compound  space group  functional  unscreened intraband plasma energy [eV]  unscreened plasma energy (minimum over polarisation directions) [eV]  Q$_{LSP}$ (−ε′/ε″) at 633 nm  solar absorptance of an opaque sample [%]  VLT (10 nm film) [%]  spectral extent of optical hyperbolicity [eV]
tetragonal Mg$_4$Pd$_4$Pt$_5$  #87  r²SCAN  3.88  3.75  0.45  34  22  0.00